Simulation summary

Formula, Case, Functional, Remark, "Relative Gibbs energy of the pre-reactive complex (25 °C, separated reactants as zero) [kJ mol⁻¹]", "First transition-state free energy with respect to infinitely separated reactants (silicon–fluorine bond formation and hydrogen transfer, 25 °C) [kJ mol⁻¹]", Gibbs free energy at 25 °C of adduct intermediate Int1 referenced to the infinitely separated reactants [kJ mol⁻¹], "G_rel of the 2nd TS (2 H transfers, T = 25 °C, zero at isolated reactants) [kJ mol⁻¹]", Gibbs energy ΔG of the 2nd intermediate (addition complex) relative to the infinitely separated reactants at 25 °C [kJ mol⁻¹], "TS3 Gibbs energy vs. free reactants (2 H transfers, 25 °C) [kJ mol⁻¹]"
"reaction Si(OH)3-OGa(OH)2(H2O) + HF + H3O⁺ (aqueous Si–O cleavage, Ga silicate cluster model)", "reactants plus 3 explicit H2O, preformed etchant complex conc. 1 M, associative mechanism", ωB97M-V/SMD//B3LYP-D4, "this method missed its lab check; includes the metal's uptake of water; the metal may hold too few waters; forms with a further bridge, which can be much lower, were left out", -21.4, 30.6, 20.5, 20.8, -0.4, 16.8